DFT results

Within RPBE//r²SCAN+rVV10, the reaction H2(g) → H* + H* (dissociative adsorption; H goes to the N rest atom and H to the Ga adatom) at an adatom and the nearest rest atom (bare Ga and bare N) on clean GaN(000-1)-2×2 with Ga adatoms (1.05 nm² cell) (remark: not checked against measurements) is found to have an adsorption energy before reaction (negative if bound) of 0.01 eV and a reaction energy ΔE, separated reactants → product of -2.53 eV.

Within ωB97M-V//ωB97X-D3(BJ), the gas-phase dissociative electron attachment e⁻ + GaMe2F → GaMeF⁻ + CH3 (remark: not checked against measurements) is found to have a 0 K thermochemical threshold energy of 1.55 eV.